Simulation summary

| crystal | system | theory | remark | result |
|---|---|---|---|---|
| hydroxylated monoclinic HfO2(001), with 7.6 bridging OH per nm² | O atom (bonded to C, and to Hf of the surface) of intact adsorbed HCOOH, coverage 0.95 per nm² | r²SCAN+rVV10 | at best metastable, as a reacted form is lower | length of the O–C bond 1.24 Å; O–Hf bond length to the surface 2.32 Å; vertical distance above the highest heavy atom of the adsorbate-free surface 0.9 Å |
| Ru(0001) (clean surface) | O atom (bonded to C and Ti) of intact adsorbed Ti(OiPr)4, at a coverage of 0.63/nm² | r²SCAN+rVV10 | - | length of the O–C bond 1.41 Å; length of the O–Ti bond 1.81 Å; vertical distance above the highest heavy atom of the adsorbate-free surface 4.3 Å |
| chlorinated α-Al2O3(0001) surface with 5.1 nm⁻² terminal Cl and 5.1 nm⁻² bridging OH | O atom (in C9H21O3Ti; bonded to C and Ti) of the adsorbed product of the step O-H* + Ti(OiPr)4 → O-Ti(OiPr)3* + iPrOH, at a coverage of 0.73/nm² | r²SCAN+rVV10 | the product may have lower forms | length of the O–C bond 1.47 Å; length of the O–Ti bond 1.75 Å; vertical distance above the highest heavy atom of the adsorbate-free surface 0.2 Å |
| hydroxylated anatase TiO2(001) surface (4.7 terminal OH/nm²) | O atom (in C2H5O; bonded to C, and to Ti of the surface; accepting an H bond from O) of the adsorbed product of the step OH* + EtOH → OEt* + H2O, at a coverage of 0.78/nm² | r²SCAN+rVV10 | the real surface's full reconstruction is left out; the product may have lower forms | length of the O–C bond 1.44 Å; O–Ti bond length to the surface 1.82 Å; H···acceptor distance of the hydrogen bond accepted from O 1.61 Å; vertical distance above the highest heavy atom of the adsorbate-free surface 0.1 Å |
| hydroxylated wurtzite-phase ZnO(10-10) carrying 3.0 terminal and 3.0 bridging OH with 3.0 co-adsorbed H2O per nm² | O atom (in C5HF6O2; bonded to C, and to Zn of the surface) of reacted hexafluoroacetylacetone (enol) (split into C5HF6O2 (on Zn) and H (on O)), at a coverage of 0.75/nm² | r²SCAN+rVV10 | other products may be lower | length of the O–C bond 1.26 Å; O–Zn bond length to the surface 2.19 Å; vertical distance above the highest heavy atom of the adsorbate-free surface 0.2 Å |
| bare Ta(110) | O atom (in C4O4W; bonded to C) of the adsorbed product of the step W(CO)5* → W(CO)4* + CO* (earlier: W(CO)6 dissociates at its bond to CO), coverage 0.81 per nm² | r²SCAN+rVV10 | the product may have lower forms | length of the O–C bond 1.15 Å; vertical distance above the highest heavy atom of the adsorbate-free surface 4.6 Å |
| bare (10-10) face of GaN | O atom (in C3H7O; bonded to C, and to Ga of the surface) of reacted iPrOH (split into C3H7O (on Ga) and H (on N)), at a coverage of 1.01/nm² | r²SCAN+rVV10 | other products may be lower | length of the O–C bond 1.42 Å; O–Ga bond length to the surface 1.80 Å; vertical distance above the highest heavy atom of the adsorbate-free surface 1.9 Å |
| Cu(110) (clean surface) | O atom (in CO; bonded to C) of the adsorbed product of the step CoCp(CO)2 → Co(C5H5)(CO)* + CO*, at a coverage of 0.93/nm² | r²SCAN+rVV10 | the product may have lower forms | length of the O–C bond 1.14 Å; vertical distance above the highest heavy atom of the adsorbate-free surface 3.0 Å |